DFT results

## RbCuAuCl6 [P1]
r²SCAN+rVV10 results
volume: 27 Å³/atom

## Sr2Au4In3Bi [P-4m2]
r²SCAN results
permittivity at 633 nm (ε1): -11
permittivity at 633 nm (ε2): 14

## C3H8NNaO6S [P21/c]
r²SCAN+rVV10 results
distance to the next valence band: 0.00 eV

## Zr4RuCu3 [P4/mmm]
r²SCAN results
mean Bader charge (Zr): 1.35 e
mean Bader charge (Ru): -1.90 e
mean Bader charge (Cu): -1.17 e

## SrLa4Al4TiO15 [Cmmm]
r²SCAN results
formation energy: -3.6 eV/atom

## CrNbF6 [P-1]
HSE results
calculated band gap: 2.5 eV

## Hf2NiPt [Amm2]
r²SCAN results
resistivity times mean free path along worst axis: 18.9 ×10⁻¹⁶ Ω m²

## La2Sn3Bi3 [Pmmm]
r²SCAN+rVV10 results
reflectance (450 nm): 64 %
reflectance (550 nm): 66 %
reflectance (633 nm): 66 %
reflectance (650 nm): 66 %

## PaAs2 [P4/nmm]
r²SCAN results
permittivity at 633 nm (ε1): 13
permittivity at 633 nm (ε2): 26

## KMnBr2Cl [P4/mmm]
r²SCAN+U+rVV10 shifted to the HSE06 gap results
refractive index at long wavelengths: 1.82
electronic permittivity: 3.29
refractive index at 589 nm: 1.86
birefringence at long wavelengths: 0.037
birefringence at 589 nm: 0.044
Abbe number: 28

## Mg3FeO4 [C2/m]
r²SCAN+U results
formation energy: -2.6 eV/atom

## Ba4SrAu2 [Ima2]
r²SCAN results
nearest neighbours (Ba–Au): 3.21 Å
nearest neighbours (Sr–Au): 3.21 Å